Computed values

Pb2HfZrF12 (C222) | PET-MAD-S 1.6 (machine-learned potential) | mean atomic volume 14.1 Å³/atom
CaPb2Hf3O9 (Cmmm), at 4.5 GPa | DFT (PBEsol) | mean atomic volume 13.4 Å³/atom
Sc2Cu9Ga (P4/mmm) | BEEF-vdW | mean atomic volume 14.3 Å³/atom
Ag2BiSbS2Cl4 (Amm2) | rev-vdW-DF2 | mean atomic volume 23.6 Å³/atom